gaseous tBuCOOH⁺, doublet, cation of: pivalic acid
functional: ωB97X-D3(BJ)
lowest Hirshfeld spin population on one CH3 group: 0.01
highest Hirshfeld spin population on one CH3 group: 0.08
lowest Hirshfeld spin population on one C atom that bears no H: 0.11
highest Hirshfeld spin population on one C atom that bears no H: 0.17
Hirshfeld spin population on the OH group: 0.04
Hirshfeld spin population on the O atom that bears no H: 0.51

gaseous Si2H5(NiPr2)⁻, doublet, anion of: (diisopropylamino)disilane
functional: ωB97X-D3(BJ)
remark: the ion is at best metastable
lowest Hirshfeld spin population on one CH3 group: 0.00
highest Hirshfeld spin population on one CH3 group: 0.02
lowest Hirshfeld spin population on one CH group: 0.01
highest Hirshfeld spin population on one CH group: 0.02
Hirshfeld spin population on the N atom: 0.09
Hirshfeld spin population on the SiH2 group: 0.34